First-principles data

Within r²SCAN+rVV10, HgYIO6 (P312, #149) is found to have a density of 6.80 g/cm3, an energy above the convex hull of competing phases of 105 meV atom⁻¹ and a cohesive energy (E_coh) of 3.94 eV atom⁻¹.

behierite (tantalum borate) was studied in hybrid DFT (HSE06), where its high-frequency dielectric constant ε_∞ equals 4.47, its frequency of the lowest-lying optic mode at the zone centre equals 169 cm-1 and its max. Gamma-point phonon frequency (incl. LO/TO splitting) equals 1195 cm-1.